DFT results

optB88-vdW run on B2NP (P3m1), +1% biaxial strain in the (10-10) plane finished: volume per atom = 9 Å3/atom
B3PW91 run on Al₇P₂Bi₃Sb₂ (R3m) finished: computed energy band gap = 0.6 eV
PET-OMat-S (machine-learned potential) run on VMgO₃ (Cmcm), +1.6% biaxial strain in the (100) plane finished: strain energy = 5.589 meV/atom, mean in-plane normal stress in the tension-positive convention = 3.773 GPa
HISS+SOC run on W₃Ta₂Nb (Cmm2) finished: volume per atom = 17 Å3/atom